{"compound": "BaPbHgO2Br2", "space_group": "Cm", "system": "neutral Br-on-Pb antisite, 28-atom cell", "method": "DFT-r2SCAN", "total magnetic moment per cell [μB]": 1, "largest single-site spin moment (m_max) [μB]": 0.485}
{"compound": "orthorhombic YAlGeO5", "space_group": "Pbam, #55", "system": "Zn(Al), sublattice concentration 1/4", "method": "r²SCAN-L", "total magnetic moment per cell [μB]": 1, "largest single-site spin moment (m_max) [μB]": 0.266}
{"compound": "hexagonal Mo2S2SeTe", "space_group": "P-6m2, #187", "system": "neutral Vac(Se), 36-site supercell", "method": "r²SCAN+rVV10", "total magnetic moment per cell [μB]": 0.035, "largest single-site spin moment (m_max) [μB]": 0.010}
{"compound": "CsRbPtC2", "space_group": "P3m1", "system": "neutral Cs vacancy, 30-atom cell", "method": "r²SCAN+rVV10", "total magnetic moment per cell [μB]": 1, "largest single-site spin moment (m_max) [μB]": 0.094}
{"compound": "trigonal ScInGaN3", "space_group": "P-3m1, #164", "system": "Ti(Sc), sublattice concentration 1/8", "method": "DFT (LDA)", "remark": "doubtful", "total magnetic moment per cell [μB]": 0.013, "largest single-site spin moment (m_max) [μB]": 0.008}
{"compound": "orthorhombic Pb8SSe6Te", "space_group": "Cmmm, #65", "system": "neutral Te(Pb) (next to 6 Se), 32-site supercell", "method": "DFT (LDA)", "remark": "doubtful", "total magnetic moment per cell [μB]": 0.444, "largest single-site spin moment (m_max) [μB]": 0.264}
{"compound": "rorisite (CaFCl)", "system": "neutral Vac(F), 48-site supercell", "method": "DFT-r2SCAN", "total magnetic moment per cell [μB]": 1, "largest single-site spin moment (m_max) [μB]": 0.043}
{"compound": "orthorhombic Ca3MgO4", "space_group": "Pmmm, #47", "system": "Au(Mg), sublattice concentration 1/4", "method": "TASK", "total magnetic moment per cell [μB]": 0.999, "largest single-site spin moment (m_max) [μB]": 0.471}